{"compound": "alpha-aluminum(III) oxide", "space_group": "R3̄c, #167", "system": "Os_Al defect, q = +1, S = 1, approximate C1 symmetry", "method": "DD-PBE0 on HSE06 geometries", "remark": "not fully relaxed", "sum of Al atomic spin populations [electrons]": 0.03, "sum of O atomic spin populations [electrons]": 0.45, "sum of Os atomic spin populations [electrons]": 1.52}
{"compound": "wurtzite AlN", "space_group": "P63mc", "system": "Ca on Al's site next to Zn on Al's site, charge 0, spin 1, about C1 symmetry", "method": "DD-PBE0 on HSE06 geometries", "sum of Al atomic spin populations [electrons]": 0.00, "sum of Ca atomic spin populations [electrons]": 0.09, "sum of N atomic spin populations [electrons]": 1.89, "sum of Zn atomic spin populations [electrons]": 0.02}